We ran transition-state theory on HSE06-D3(BJ)//r2SCAN+rVV10 on MoOCl4 adsorbed on dried a-SiO2 with strained, exposed Si sites and 1.4 free OH/nm² (at a gas pressure of 10 Pa, in a 1.45 nm² simulation cell) (remark: not checked against measurements; one patch of a glass that a learned potential made; the slab has a lower form) and found that its log10 of the equilibrium site occupancy (fraction of sites) by the intact molecule at 250 °C, neglecting reactions is -5.4.
When RuO4 adsorbed on amorphous WO3 surface bearing 4.1 OH groups per square nanometer, a model of the native oxide on W metal (at a gas pressure of 10 Pa, in a 1.46 nm² simulation cell) is calculated with transition-state theory on rev-vdW-DF2//r2SCAN+rVV10 (remark: not checked against measurements; one patch of a glass that a learned potential made), the log10 of the equilibrium site occupancy (fraction of sites) by the intact molecule at 250 °C, neglecting reactions is -7.8.